DFT results

MnFePt2 in P4/mmm / DFT (r2SCAN) (remark: not the ground state; doubtful) / mean Fermi velocity ⟨vF⟩ 5.361 10⁵ m/s